With r2SCAN meta-GGA, we obtain for Fe on Si's site at the 90° Shockley partial in silicon (Si) (space group Fd$\bar{3}$m, cubic) (Burgers vector 1/6⟨112⟩, line along ⟨110⟩, glide plane (111), core structure: glide set, with the single-period reconstruction, one defect per 15.4 Å of line) (remark: this method missed its lab check) a binding energy to the dislocation (positive if they attract, Fermi level 0.08 eV above the valence band) of 1.41 eV and a binding energy to the dislocation (positive if they attract, Fermi level 0.59 eV above the valence band) of 1.28 eV.
Calculations on Mg on Si's site at the C core of the basal 90° Shockley partial in silicon carbide (SiC) (space group P6$_3$mc, hexagonal) (4H polytype, Burgers vector 1/3⟨1-100⟩, line along ⟨11-20⟩, glide plane (0001), core structure: glide set, with the single-period reconstruction, one defect per 12.3 Å of line) with r2SCAN meta-GGA (remark: this method missed its lab check in Si) yield a binding energy to the dislocation (positive if they attract, Fermi level 0.51 eV above the valence band) of 1.87 eV and a binding energy to the dislocation (positive if they attract, Fermi level 2.07 eV above the valence band) of 0.99 eV.